* Hf(NEtMe)4 adsorbed on amorphous Al2O3 with 7.2 F per nm², 0.45 intact molecules per nm²: r2SCAN+rVV10 (remark: one small patch, and a learned potential made the glass; the surface is metastable, as it has a lower form; a bond of the surface opens) shortest Hf-F bond length between adsorbate and surface 2.23 Å, shortest N-Al bond length between adsorbate and surface 1.93 Å, largest-magnitude change in Hf-N bond length on adsorption (signed) 0.207 Å, largest-magnitude change in C-N bond length on adsorption (signed) 0.057 Å, largest-magnitude change in C-H bond length on adsorption (signed) -0.013 Å